DFT results

When BH3 on Cl-precovered Rh(111) (4.0 Cl/nm²) (supercell area of 1.01 nm²) is calculated with rev-vdW-DF2, the shortest B-Rh distance (adsorbate B, surface Rh) is 2.12 Å, the shortest H-Rh distance (adsorbate H, surface Rh) is 1.82 Å and the intra-adsorbate B–H bond length is 1.31 Å.